Simulation summary

Crystal; Symmetry; Case; Theory; Remark; Result
isolated slab with 6 metal-atom layers built from bulk ferroelectric Pca21 ZrO2 in the (001) orientation; -; polar axis c, at -3% biaxial strain, bare, faces named by its polarization as cut; r2SCAN+rVV10; "not checked against measurements; the film left that phase as it relaxed, and what it became depends on the search"; "excess stress per face along the cell's 4.91 Å edge (positive if tensile) 2.99 N/m; excess stress per face perpendicular to the cell's 4.91 Å edge (positive if tensile) 12.70 N/m; magnitude of the shear excess stress per face along the cell's 4.91 Å edge 5.85 N/m"
amorphous indium-zinc oxide (1:3 In:Zn); -; "Zn atom (neighbours O at 1.85, 1.90 and 1.91 Å; nearest metal Zn at 3.04 Å; 2.46 Å from the defect) at an O vacancy (charge +2; the missing O was bonded to 2 In and 2 Zn; nearest metals In at 2.2 Å, Zn at 2.5 Å, Zn at 2.5 Å, In at 2.7 Å and In at 3.2 Å)"; r2SCAN ΔSCF; "not checked against measurements; a learned potential made the glass; without the cell's charged background, about 0.2 eV higher per unit of positive charge"; core-level Zn 2p binding-energy shift (relative to its element's mean in the defect-free film) 0.59 eV
near-interface oxygen vacancy in a-Al2O3/a-SiO2; -; 5.2 Å into the amorphous Al2O3 from interface 1, at a site bonded to 4 Al, Fermi level at the VBM of amorphous Al2O3, against O2 molecules; DFT (r2SCAN); "one site in one model; not checked against measurements"; "formation energy (charge 0) 7.08 eV; formation energy (charge -1) 11.49 eV"
adsorbed CH2C(C)CH on Ru(0001) with preadsorbed O at 3.9 atoms/nm²; -; 1.02 nm² cell; r2SCAN+rVV10//rev-vdW-DF2; the same calculation in rev-vdW-DF2 missed its lab check on clean surfaces; "formation energy (against CH4(g) and H2(g)) 5.17 eV; change in adsorption energy from the clean surface (positive if weaker) 0.86 eV"
gaseous CHFCl2; -; name: dichlorofluoromethane; CCSD(T)//ωB97X-D3(BJ); -; "vertical ionization energy 11.90 eV; adiabatic ionization energy 11.38 eV"
the reaction CH3C* → CH3* + C* on Al/Co-terminated CoAl(110); -; -; harmonic transition-state theory on optB88-vdW//rev-vdW-DF2; "the same calculation in rev-vdW-DF2 missed its lab check on barriers; a lower minimum than the products' lies just after the saddle"; log10 of the backward rate constant in s⁻¹ (300 °C, per site at unit coverages) 5.0
perovskite modification of LaScO3; -; (110) film at 0% biaxial strain, space group P-1, pseudocubic axes a ≤ b, single domain at 0 K and fixed strain; DFT (LDA); not checked against measurements; "permittivity between fields of ±1 MV/cm (normal to the film) 30.3; polarization induced by 1 MV/cm (normal to the film) 2.59 μC/cm²; energy density stored at 1 MV/cm (normal to the film) 1.30 J/cm³"
SiH2Cl2* → SiH2Cl* + Cl* on Si-terminated CoSi2(111) with 16.1 Si/nm² preadsorbed; -; 1.12 nm² cell; rev-vdW-DF2; this method missed its lab check on clean surfaces' barriers; "activation barrier from the adsorbed reactant 0.69 eV; reverse activation barrier from the separately adsorbed products 1.53 eV; energy of the transition state relative to the gas-phase reactant 0.36 eV"
NiSi; Pnma; randomly placed Pt atoms on Ni sites, 3.1 per 100 lattice sites, or 6% of the Ni sites; DFT-PBEsol; -; "root-mean-square displacement of the atoms from their lattice sites 0.05 Å; largest principal strain against the perfect crystal at equal volume (in any cell, uncertain by up to 2 points) 1.3 %"
the gas-phase reaction S(OiPr)2 → S(OH)(OiPr) + propene; -; -; CCSD(T)//PBE0-D3(BJ); not checked against measurements; reaction enthalpy at 298 K 75.6 kJ/mol
molybdenum (100) surface, bare before adsorption, with 15.2 × 10¹⁴ F atoms/cm² adsorbed; -; 0.79 nm² cell; r2SCAN+rVV10; "r2SCAN+rVV10's magnetism here may be an artefact; this method missed its lab check on level shifts"; "work function 6.92 eV; change in work function from the unmodified surface 2.77 eV"
CH3CHC(O)CHCHC adsorbed on Rh(211); -; -; rev-vdW-DF2; -; "shortest bond from adsorbate C to surface Rh 2.11 Å; shortest bond from adsorbate O to surface Rh 2.07 Å; longest C-C bond length within the adsorbate 1.51 Å; C-O bond length within the adsorbate 1.32 Å"
B/P co-doped amorphous silica (3 B and 2 P per 14 Si, Si28B6P4O75 supercell); -; one Cl2 molecule; transition-state theory on PBE0-D3(BJ) on r2SCAN+rVV10 geometries; "not checked against measurements; the glass is a bond-switching model; uncertain by an order of magnitude or more; a real film may be far more permeable; in some cells a lower path may be missing"; "log10 of the permeability in mol/(m s Pa) (dilute gas, 200 °C, median over 5 cells) -32.9; log10 of the permeability in mol/(m s Pa) (dilute gas, 400 °C, median over 5 cells) -27.9; log10 of the permeability in mol/(m s Pa) (dilute gas, 900 °C, median over 5 cells) -22.7"
cubic diamond (C); -; substitutional arsenic atom adjacent to a substitutional oxygen atom, in its lowest form at each charge; DFT (r2SCAN); "the pair may not be bound; one charge would lose its carrier to a band"; "transition level above valence band (+2/+1) -0.02 eV; pressure coefficient of the transition level's height above the valence band (+2/+1) -6 meV/GPa; pressure coefficient of the transition level's depth below the conduction band (+2/+1) 11 meV/GPa"
adlayer of CH3O on the Si-terminated (10-12) surface of TaSi2; -; 1.53 nm² cell; rev-vdW-DF2; -; "work function (5.2 per nm²) 3.34 eV; mean Bader charge per adsorbate (5.2 per nm²) -0.82 e; work function (6.5 per nm²) 3.16 eV; mean Bader charge per adsorbate (6.5 per nm²) -0.82 e"
B-Ta2O5; C2/c; boron interstitial; DFT (r2SCAN); this charge state isn't settled; Bader charge of the B atom (defect charge -1) 1.27 e
NiLaSi; I41md; r2SCAN structure; DFT-PBEsol; -; "ballistic conductance per area (across the (001) plane) 0.243 ×10¹⁵ S/m²; ballistic conductance per area (across the (100) plane) 0.377 ×10¹⁵ S/m²; ballistic conductance per area (across the (110) plane) 0.403 ×10¹⁵ S/m²; ballistic conductance per area (across the (101) plane) 0.373 ×10¹⁵ S/m²; ballistic conductance per area (across the (111) plane) 0.397 ×10¹⁵ S/m²"
an intermediate of the gas-phase ligand exchange Ru(Me-amd)2(CO)2 + BH3 → RuH(Me-amd)(CO)2 + BH2N(C(CH3)(NCH3))(CH3); -; "singlet, with both the old and the new bonds; Me-amd: N,N'-dimethylacetamidinate"; ωB97X-D3(BJ); -; "entropy at 298 K and 1 bar relative to the separated reactants -187.3 J/(mol K); Ru-B distance (additional bond between the two reactants) 2.49 Å; Ru-B Mayer bond order (additional bond between the two reactants) 0.28; total Hirshfeld charge on the first reactant's atoms 0.28 e"
gaseous RhCp(CO)(PF3); -; name: carbonyl(cyclopentadienyl)(trifluorophosphine)rhodium; binary-encounter-Bethe (BEB) theory on Hartree-Fock orbitals with an ωB97M-V threshold; "not checked against measurements; Hartree-Fock's electronic state may differ from DFT's"; "total electron-impact ionization cross section at 8 eV 0.0446 Å²; total electron-impact ionization cross section at 10 eV 0.481 Å²; total electron-impact ionization cross section at 12 eV 1.26 Å²; total electron-impact ionization cross section at 15 eV 2.85 Å²; total electron-impact ionization cross section at 20 eV 6.38 Å²; total electron-impact ionization cross section at 30 eV 13.2 Å²"
amorphous SiO2 with 4.1 OH per 100 Å² of surface; -; "reaction O-H* + Ru(EtCp)2 → O-Ru(EtCp)* + EtCpH (Ru(EtCp)2 = bis(ethylcyclopentadienyl)ruthenium) at a full inhibitor layer of butyl(dimethylamino)dimethylsilane (bound by SiMe2(nBu)(NMe2) + H* → SiC6H15* + C2H7N; 2.1 per nm²), 1.45 nm² cell"; HSE06-D3(BJ)//r2SCAN+rVV10; "not checked against measurements; one patch of a glass that a learned potential made; the separated products may be too high; the slab has a lower form"; reaction energy (from the separated reactants to the separated products) 2.36 eV
MeNH2 adsorbed on fluorinated monoclinic HfO2(-111), with 18.3 F per nm²; -; coverage 0.76 per nm², intact; ωB97M-V//r2SCAN+rVV10; "not checked against measurements; the surface is metastable, as it has a lower form; a bond of the surface opens"; adsorption energy (negative if bound) -1.65 eV
Co(0001) (clean surface); -; reaction Ru(dmbd)(CO)3 → Ru(dmbd)(CO)2* + CO* (Ru(dmbd)(CO)3 = tricarbonyl(2,3-dimethylbutadiene)ruthenium), 0.84 nm² cell; r2SCAN+rVV10; this method missed its lab check on barriers; "activation barrier (from the adsorbed state) 0.09 eV; transition-state energy (relative to the separated reactants) -2.72 eV"
aqueous cleavage of the Si-N bond of Si(NH2)2-NH in the ring Si(NH2)2NH(SiH2NH) (a cluster model of silicon nitride) by water; -; 3 further explicit waters, in pure water, a second alternative to the lowest path found, associative path; ωB97M-V/SMD//B3LYP-D4; "this method missed its lab check; ωB97M-V's Si-N barriers are far below those from measured etch rates"; Gibbs energy barrier at 25 °C (largest rise from the reactants or any minimum reached first) 73.7 kJ/mol
amorphous InGaZnO4; -; "In atom (bonded to 6 O; 3.77 Å from the defect) at an O vacancy (charge 0; the missing O was bonded to 1 In, 1 Ga and 2 Zn; nearest metals In at 1.7 Å, Ga at 1.7 Å, Zn at 2.4 Å, Zn at 2.8 Å and In at 3.6 Å)"; DFT (r2SCAN); "such values missed their lab check, which had only other elements; a learned potential made the glass"; "quadrupole coupling C_Q of ¹¹⁵In -175 MHz; field-gradient asymmetry η 0.15"
amorphous In-Zn oxide (In:Zn = 2:1); -; O atom (bonded to 2 In and 2 Zn at 1.98 to 2.19 Å), defect-free, quenched sample 2; LAK on r2SCAN geometries; "such values missed their lab check; a learned potential made the glass"; quadrupole coupling C_Q of ¹⁷O 2.00 MHz
amorphous Si3N4 with 4.3 NH2 and 4.3 NH per nm²; -; "reaction [C5H9O2]* + Mo(CO)6 → [C5H9O2]Mo(CO)5* + CO at a full inhibitor layer of pivalic acid (bound by tBuCOOH + NH2* → C5H9O2* + NH3; 3.4 per nm²), 1.16 nm² cell"; r2SCAN+rVV10; "not checked against measurements; from a constrained structure, not a true saddle; its edge-sharing tetrahedra may be unusually reactive; one patch of a glass that a learned potential made; the slab has a lower form"; "transition-state energy (relative to the separated reactants) 1.35 eV; activation barrier (from the adsorbed state) 1.71 eV"
hydroxylated anatase TiO2(001) with 4.7 terminal OH/nm²; -; "reaction O-H* + O-Ti(NMe2)3* → (O)2Ti(NMe2)2* + HNMe2 (later ligand exchange; following O-H* + Ti(NMe2)4 → O-Ti(NMe2)3* + HNMe2; the grafted Ti is bonded to one O of the surface), 1.28 nm² cell"; rev-vdW-DF2//r2SCAN+rVV10; not checked against measurements; reaction energy (to the separated products, at the best site found) 0.04 eV
Cu_Ru substitution at the Σ3 (112)[1-10] STGB in CsCl-type RuAl; -; 4.59 solute atoms per nm²; PBEsol + Landauer transport; "the same calculation in r2SCAN missed its lab check on pure metals' clean boundaries; the solute changed the boundary's structure; may not be converged"; "specific resistance added to the clean boundary's 0.763 fΩ m²; specific resistance 1.39 fΩ m²; mean electron reflection probability 65.4 %; Landauer conductance per area 0.4725 ×10¹⁵ S/m²"
the gas-phase dissociation ZnMe(OH) → ZnMe + OH; -; -; r2SCAN-D4//ωB97X-D3(BJ); not checked against measurements; bond dissociation energy at 0 K 4.26 eV
Ti–N bond-breaking step in wet etching of surface-oxidized titanium nitride by aqueous HF with H3O⁺ (Ti(OH)3-NHTi(OH)3 cluster); -; 3 further explicit waters, etchant at 1 mol/L, its parts already together, a path on which the metal first binds the new group; ωB97M-V/SMD//B3LYP-D4; "this method missed its lab check; includes the metal's uptake of water; the metal may hold too few waters; forms with a further bridge, which can be much lower, were left out"; "electronic energy of the reactant complex relative to the separated reactants -132.8 kJ/mol; electronic energy of the first transition state relative to the separated reactants (Ti-F forms) -126.3 kJ/mol; electronic energy of the intermediate relative to the separated reactants (with the bond whole and a new group other than water on the metal) -181.8 kJ/mol; electronic energy of the second transition state relative to the separated reactants (Ti-N breaks) -146.1 kJ/mol; electronic energy of the product complex relative to the separated reactants -235.7 kJ/mol"
Hf0.5Zr0.5O2:Mg (Pca2₁, 3.12% cation-site substitution, 1.56% of O sites vacant for charge balance); -; (111) film at -1% biaxial strain, one quasi-random Zr16Hf15MgO63 cell, uniform polarization reversal with the polar and spacer layers swapping roles; r2SCAN+rVV10; -; "volume per cation site (at the transition state) 33.42 Å³; calculated band gap (at the transition state) 4.35 eV"
a-InGaZnO (In:Ga:Zn = 2:1:2); -; In atom (bonded to 4 O at 2.00 to 2.11 Å) (the lower in coupling of 2 such), defect-free, quenched sample 1; DFT (r2SCAN); "such values missed their lab check, which had only other elements; a learned potential made the glass"; "quadrupole coupling C_Q of ¹¹⁵In -253 MHz; field-gradient asymmetry η 0.83"